Computed values

compound, symmetry, functional, V/N [A^3/atom]
Ag2HgSiOTe3, Cm, HSE06, 28.8
Ga₃Rh₂Ru, P4/mmm, r²SCAN+D3(BJ), 13.3